Calculated properties

H/GaN(0001), reaction AlCH3(g) → AlCH3* (adsorption of a growth species), H coverage of 3/4 monolayer, surface supercell of 1.05 nm² by ωB97M-V//r²SCAN+rVV10 (remark: not checked against measurements) => adsorption energy E(surface + adsorbate) − E(surface) − E(free adsorbate) -2.66 eV
O interstitial in an Pt(111)/amorphous ZrO₂/Pt(111) stack, 1.1 Å from the terminating plane of the electrode at interface 1, density per area 9.9×10¹³ cm⁻² by PBEsol (remark: one site in one model) => electrons donated by the defect to the electrode (Bader) -0.90, QTAIM atomic charge of O -0.94 e
beta-Ga2O3 in C2/m, Au on Ga's site, on the 4i site with 6 O neighbours at a mean 2.00 Å by DD-RSH-CAM (remark: spin-orbit coupling matters here, and is left out; less sure for a partly filled d or f shell; the host's gap may be too wide) => transition level ε(2−/1−) measured from the VBM 4.78 eV, transition level ε(2−/1−) measured down from the CBM 0.97 eV
a shorted capacitor of wurtzite Zn0.67Mg0.33O (0001) between Ti-ended TiN(111) electrodes, 8 cation planes thick, ordered alloy with zigzag chains of the rarer cation, rock-salt TiN strained to fit the film, single domain, at the interface that the polarization points away from by r²SCAN+rVV10 (remark: not checked against measurements; the electrode is strained by up to 6.1%; an interface reacted) => distance between the film's outermost cation plane and the first electrode plane 2.49 Å, buckling Δz of the first electrode plane 0.00 Å, electrode Bader charge (half nearest the interface) 9.40 e/nm², mean Bader charge on the outermost oxygen atoms of the film -1.43 e, Δz_max of the film's O beyond its outermost cations 1.08 Å
isolated neutral Cd–La atom pair, most stable electronic state found, E = 0 for the dissociated atoms by scalar-relativistic CCSD(T) (remark: not checked against measurements) => two-body interaction energy at 3 Å separation 0.023 eV
polar Pca2₁ phase of ZrO₂ with 6.25 cat.% Ce, (111) film biaxially strained by -2%, one Zr₃₀Ce₂O₆₄ SQS, P reversal in 32 f.u., lowest path found, path unconstrained by HSE06 on r²SCAN+rVV10 geometries => theoretical band gap Eg (at the transition state) 4.02 eV
O-covered Al(111) at a coverage of 4.8 O atoms/nm², starting from the clean surface, removal of one surface atom as Al(g), 0.83 nm² supercell by r²SCAN+rVV10 (remark: not checked against measurements; an upper bound) => minimum removal energy over the sites sampled, any ligands coming from the surface 4.83 eV
pristine W(110) compared to a-SiO₂ with a surface OH density of 4.1 per nm², initial uptake of (cyclopentadienyl)tris(dimethylamido)hafnium after the inhibitor trichloro(propyl)silane (100 Pa; a layer with a one-molecule gap in each cell wherever it stays), p_precursor = 10 Pa by transition-state theory on rev-vdW-DF2//r²SCAN+rVV10 (no better than guessing on published processes) (remark: this method missed its lab check on sticking probabilities; first steps on ideal surfaces, not a film's selectivity; one patch of a glass that a learned potential made; the slab has a lower form; this approach missed its lab check on selectivity; uptake on W(110) is rough) => log10 of the W(110)/SiO₂ uptake rate ratio at 150 °C 0.0, log10 of the W(110)/SiO₂ uptake rate ratio at 250 °C 0.0
the gas-phase ion-pair formation e⁻ + ZrClBr2 → ZrBr2⁺ + Cl⁻ + e⁻ by PBE0-D3(BJ)//ωB97X-D3(BJ) (remark: not checked against measurements) => 0 K thermochemical limit for the reaction 8.79 eV
reaction Al(dmap)(CH3)* → Al(CH3)* + dmap* on Cu(111), dmap: 1-dimethylamino-2-propoxide by harmonic transition-state theory on r²SCAN+rVV10//rev-vdW-DF2 (remark: the same calculation in rev-vdW-DF2 missed its lab check on barriers; the saddle has no imaginary mode on a rigid slab; DFT didn't follow the whole path) => log10(kf/s⁻¹) at 200 °C -2.2, log10(kf/s⁻¹) at 300 °C 0.3, log10(kf/s⁻¹) at 400 °C 2.2, base-10 logarithm of the per-site reverse rate constant in s⁻¹ at 300 °C and unit coverages 6.7
gas-phase dissociative electron attachment e⁻ + GeCl3(OSiMe3) → GeCl2(OSiMe3) + Cl⁻ by ωB97M-V//ωB97X-D3(BJ) (remark: not checked against measurements) => 0 K thermochemical limit for the reaction 0.32 eV
amorphous Hf₀.₅Zr₀.₅O₂/amorphous SiO₂ heterostructure, Hf atom (bonded to 6 O at 2.01 to 2.40 Å; 5.9 Å into the amorphous Hf0.5Zr0.5O2 from the interface) in a stack by PBEsol ΔSCF on HSE06 geometries (remark: atoms' shifts narrowly missed their lab check; one small model of the interface; the frozen core made Hf's shifts 21% too large in test molecules) => Hf 4f BE shift (reference: mean peak position inside the amorphous Hf₀.₅Zr₀.₅O₂ film) -0.21 eV, ΔEB(Hf 4f, initial state) relative to the amorphous Hf₀.₅Zr₀.₅O₂ interior mean -0.21 eV, Hf 4f final-state shift vs. the mean BE inside the a-Hf₀.₅Zr₀.₅O₂ layer 0.00 eV
In₃AlAs₄ in No. 215, silicon interstitial (Siᵢ), alloy with ordered site occupancies by DD-RSH-CAM (remark: a charge may not be stable; a lower state may be missing; the guest may have taken a host atom's site; a further charge may be stable; this method missed its lab check) => maximum stable charge state 4 e
planar-constrained hexagonal h-GaN with 16.7% of the cations replaced by B, unstressed, disorder represented by a single Ga₄₀B₈N₄₈ quasirandom cell by r²SCAN (remark: not checked against measurements) => cell parameter a 3.118 Å, lattice parameter c 5.261 Å
A15 Nb₃Pt in No. 223, at the r2SCAN equilibrium geometry by r²SCAN + SOC + Boltzmann transport with a constant mean free path (remark: the same calculation in r2SCAN missed its lab check; the lattice has imaginary phonons at 295 K in one or more functionals; the mean Hall coefficient's sign depends on the scattering that is assumed) => nH(295 K) from the magnitude of the mean Hall coefficient 53.0 ×10²² cm⁻³, Hall mobility per nanometre of carrier mean free path (T = 295 K) 0.0647 cm2/V·s
the transition state of the gas-phase protolysis TiCpCl3 + HCOOH → Ti(HCOO)CpCl2 + HCl, singlet path by ωB97X-D3(BJ) => incipient H–Cl bond distance 1.39 Å, MBO of the forming H–Cl bond 0.74
reaction C₂F₅I(g) + e⁻ → CF₂I⁻(g) + CF₃(g), parent molecule: pentafluoroiodoethane by PBE0-D3(BJ)//ωB97X-D3(BJ) (remark: not checked against measurements) => 0 K thermochemical limit for the reaction 1.36 eV
non-crystalline In-Ga oxide of metal composition In:Ga = 1:2, Ga atom (neighbours O at 1.83, 1.86, 1.89 and 1.98 Å; H at 2.11 Å; nearest metal Ga at 3.08 Å; 2.11 Å from the defect) at interstitial H (charge 0; as H on metal; nearest metals Ga at 2.1 Å, Ga at 2.5 Å, In at 2.5 Å, Ga at 2.6 Å and Ga at 3.1 Å) by LAK on r²SCAN geometries (remark: a learned potential made the glass; the isotropic part lacks core polarization; this form is never the stable one in HSE06) => ⁶⁹Ga isotropic HFC constant -129 MHz, smallest-magnitude principal value of the ⁶⁹Ga hyperfine tensor -120 MHz, intermediate-magnitude principal value of the ⁶⁹Ga hyperfine tensor -132 MHz, ⁶⁹Ga hyperfine tensor eigenvalue of greatest magnitude -134 MHz
H_i in amorphous In₂O₃, sample #1, 180 atoms by r²SCAN (remark: a learned potential made the glass; not checked against measurements) => ⟨E⟩ over all O sites minus E of the most stable configuration found, charge state +1 0.88 eV, root-mean-square deviation of the site energy from its mean over all O sites, q = +1 0.38 eV
5-fold site on the ScF₃(100) surface, reaction Sc(NH3)2* + 3 F* → Sc vacancy + ScF3(NH3)2(g) at a top Sc atom (originally bonded to 5 F), 1.62 nm² supercell by ωB97M-V//r²SCAN+rVV10 (remark: not checked against measurements; a state may be metastable; the vacancy's form may be peculiar to r2SCAN+rVV10) => etch product desorption energy 5.30 eV
(0001) surface of β-Si₃N₄ with NH₂ and NH coverages of 6.0 and 6.0 nm⁻², surface N atom (bonded to 3 Si; 2.9 Å below the surface's top heavy atom; one of 12 alike) by HSE06 ΔSCF on r²SCAN+rVV10 geometries (remark: its lab check passed, but had no case like this) => N 1s binding energy (referenced to the vacuum level, calibrated to one measured line) 400.66 eV
a-InGaZnO (In:Ga:Zn = 5:1:3), O atom (bonded to 1 In, 1 Ga and 2 Zn; 3.65 Å from the defect) at an O vacancy (charge +2; the missing O was bonded to 2 In and 2 Zn; nearest metals In at 2.4 Å, Zn at 2.5 Å, Zn at 2.5 Å, In at 2.7 Å and Zn at 3.0 Å) by r²SCAN (remark: not checked against measurements; a learned potential made the glass; without the cell's charged background, about 0.2 eV higher per unit of positive charge; with the core hole its sign may differ) => initial-state O 1s core-level binding energy shift relative to the O average in the defect-free film 0.62 eV, initial-state ΔBE(O 1s) vs. the same atom without the defect 0.12 eV
the reaction C2H6* → 2 CH3* on Al/Sc-terminated Al3Sc(111) by rev-vdW-DF2 (remark: this method missed its lab check) => energy barrier for the surface reaction from the adsorbed initial state 2.62 eV, Ea,app (from the gas-phase reactant) 2.32 eV
polar Pca2₁ phase of HfO₂ with 6.25 cat.% Al and 6.25 cat.% Nb, zero external stress, single Hf₂₈Al₂Nb₂O₆₄ SQS cell, concerted ferroelectric switching via tetragonal geometry by PBEsol (remark: the same calculation in r2SCAN+rVV10 missed its lab check; the tetragonal structure is distorted; real films switch at far lower fields) => forward-switching intrinsic Ec, from the steepest gradient of the energy–polarization path 11.8 MV/cm, intrinsic coercive field from the maximum slope of the switching path, backward 12.9 MV/cm